Calculated properties

* MgPdPt2B (P4/mmm): r2SCAN cell volume per atom 15 Å3/atom
* AgPO2F2 (C2/c): r2SCAN computed energy band gap 2.2 eV
* IrRuMn2 (P4/mmm): r2SCAN number of electrons in occupied 3d states per Mn atom 5.6, occupied Mn 3d band center relative to the Fermi level -2.86 eV, number of electrons in occupied 4d states per Ru atom 7.4, occupied Ru 4d band center relative to the Fermi level -2.63 eV, number of electrons in occupied 5d states per Ir atom 8.0, occupied Ir 5d band center relative to the Fermi level -3.32 eV
* C16H14CuIN2S3 (P-1): r2SCAN with spin–orbit coupling energy separation of the spin-split valence bands 0.00 meV, linear spin-splitting coefficient for holes 0.00 eV Å, conduction-electron spin splitting 0.00 meV, spin-splitting coefficient αCB 0.00 eV Å
* In2Ag5 (C2/c): r2SCAN maximum ρλ over the transport axes 13.7 ×10⁻¹⁶ Ω m²
* ZnPt15Mn4 (P4/mmm): r2SCAN magnitude of ms(Mn) with SOC 4.04 Bohr magnetons, net spin magnetisation including spin-orbit coupling 18.16 μB per formula unit
* ZnCuF6 (P-31c): r2SCAN electric field gradient (EFG) Vzz at copper nuclei -0.09 ×10²¹ V/m², EFG asymmetry parameter η at the Cu site 0.00, absolute value of eQV_zz/h at the copper nucleus 0.470 MHz, highest Cu NQR frequency 0.235 MHz, electric field gradient (EFG) Vzz at zinc nuclei -1.81 ×10²¹ V/m², EFG asymmetry parameter η at the Zn site 0.00
* C14H12ClNO (Pc): r2SCAN+rVV10 bulk modulus B0 12 GPa